DFT results

LuNb2Al4 (I4/mmm, tetragonal) by DFT-LDA -> electronic density of states near the Fermi level (within about 0.2 eV) 0.503 states/eV per atom
Ca3MgO (Pm-3m, cubic) by r2SCAN+rVV10 -> electronic density of states near the Fermi level (within about 0.2 eV) 0.503 states/eV per atom